Calculated properties

Calculations on breithauptite (nickel antimonide) (r2SCAN structure) with r2SCAN with spin–orbit coupling yield a Sharvin conductance per unit area through the (0001) plane of 0.772 ×10¹⁵ S/m², a Sharvin conductance per unit area through the (10-10) plane of 0.748 ×10¹⁵ S/m², a Sharvin conductance per unit area through the (11-20) plane of 0.751 ×10¹⁵ S/m² and a Sharvin conductance per unit area through the (10-11) plane of 0.726 ×10¹⁵ S/m².
With LC-ωPBE-D3(BJ)/SMD//B3LYP-D4, we obtain for the aqueous reaction H2O2 + SiH(OH)(PH2)(SiH3) → H2O + Si(OH)2(PH2)(SiH3) (undissociated molecules at 1 mol/L in pure water, no explicit solvent) (remark: checked against only a few measurements) a reaction Gibbs energy ΔrG at 25 °C of -437.1 kJ/mol.
Calculations on the reaction ZrCl4 → ZrCl3* + Cl* at a full inhibitor layer of aniline (bound by aniline → C6H6N* + ½ H2; 2.0 per nm²), less one molecule per cell, on clean W(110) surface (1.48 nm² cell, gas at 10 Pa) with transition-state theory on optB88-vdW//r2SCAN+rVV10 (remark: not checked against measurements; the product can fall back, so it assumes a further step that takes 1 s; with estimated vibrations) yield a log10(r_net / s⁻¹) per site at 150 °C, competing reactions neglected of -3.4, a log10(r_net / s⁻¹) per site at 250 °C, competing reactions neglected of -2.8 and a log10(r_net / s⁻¹) per site at 350 °C, competing reactions neglected of -2.3.
Calculations on gaseous ScCp2(OH) with PBE0-D3(BJ) yield a shortest Sc-C distance, centre to ligand of 2.467 Å, a longest scandium-carbon distance from centre to ligand of 2.503 Å, a distance from the central Sc to the ligand O atom of 1.914 Å, an IAO charge on the central Sc of 1.36 e and a q(Sc) of the central atom from Bader analysis of 1.91 e.
With TASK, we obtain for V_O defect in the interface region of a-ZrO2 on a-Al2O3 (5.6 Å into the amorphous ZrO2 from interface 2, at a site bonded to 3 Zr) (remark: one site in one model; a nearby site is lower; a lower state of another sort isn't counted; the same calculation in HSE06 missed its lab check) an E(+1/0) − EV, with EV of amorphous ZrO2 of 3.20 eV.
Calculations on an H atom (of a hydroxyl; nearest O at 0.998 and 1.63 Å; its O has Zn at 2.15 Å (which has 5 O), Zn at 2.20 Å (5 O), In at 2.25 Å (5 O), In at 2.61 Å (6 O)) at interstitial H (charge -1; as a hydroxyl; nearest metals Zn at 2.3 Å, Zn at 2.3 Å, Zn at 2.5 Å, In at 2.6 Å and Ga at 2.7 Å) in amorphous In-Ga-Zn-O (In:Ga:Zn = 5:1:6) with r²SCAN (remark: such values missed their lab check, which had only other elements; a learned potential made the glass; it may ionize in a larger cell; metals trap two of the electrons, and in HSE06 such forms are almost never as stable as charge +1; includes a lasting rearrangement of the glass) yield a quadrupolar coupling C_Q(²H) of 0.200 MHz and a η (EFG) of 0.08.
With optB88-vdW//rev-vdW-DF2, we obtain for hfac adsorbed on Cu(111) (hfac: hexafluoroacetylacetonate) (remark: the same calculation in rev-vdW-DF2 missed its lab check) a formation energy ΔEf with respect to gaseous H2O, CH4, HF and H2 of 8.94 eV.
Calculations on an In atom (bonded to 6 O; 3.77 Å from the defect) at an O vacancy holding two H (charge +2; as one H on metal and a hydroxyl; the missing O was bonded to 3 In and 1 Zn; nearest metals Zn at 1.9 Å, In at 2.1 Å, In at 2.2 Å, In at 2.4 Å and In at 3.6 Å) in amorphous In-Ga-Zn-O (In:Ga:Zn = 4:1:1) with HSE06 on r2SCAN geometries (remark: such values missed their lab check, which had only other elements; a learned potential made the glass) yield a ¹¹⁵In quadrupolar coupling constant C_Q of -352 MHz.